Computed values

Q: What does r2SCAN+D3(BJ) give for the neutral N interstitial (N_i) in hexagonal VSe2 (P63/mmc) (periodic cell with 36 atoms)?
A: The maximum change in position of a host atom is 0.794 angstrom.

Q: What does DFT-PBEsol give for the neutral vanadium self-interstitial in rhombohedral Ag3VS3Se (R3m) (periodic cell with 32 atoms)?
A: The maximum change in position of a host atom is 0.262 angstrom.

Q: What does DFT-r2SCAN give for the neutral F interstitial (F_i) in trigonal SrRuIrO6 (P312) (periodic cell with 27 atoms) (remark: doubtful)?
A: The maximum change in position of a host atom is 0.206 angstrom.

Q: What does DFT-r2SCAN give for a neutral Ag interstitial in Ag5Cu (P4/mmm) (24-atom cell)?
A: The maximum change in position of a host atom is 2.698 angstrom.

Task: estimate the DFT-r2SCAN result for the neutral H interstitial (H_i) in monoclinic Sc2Ge2Se5 (Cm) (periodic cell with 36 atoms).
Answer: maximum change in position of a host atom 0.380 angstrom

Task: estimate the DFT-r2SCAN result for the neutral Li self-interstitial (Li_i) in triclinic LiZnBO3 (P-1) (periodic cell with 48 atoms).
Answer: maximum change in position of a host atom 1.450 angstrom

Task: estimate the DFT-r2SCAN result for the neutral Ag self-interstitial (Ag_i) in tetragonal Pd6AgBi (P4/mmm) (periodic cell with 32 atoms).
Answer: maximum change in position of a host atom 0.797 angstrom

Task: estimate the r2SCAN+D3(BJ) result for the neutral Cu interstitial (Cu_i) in trigonal VCl3 (P-31m) (periodic cell with 24 atoms).
Answer: maximum change in position of a host atom 0.166 angstrom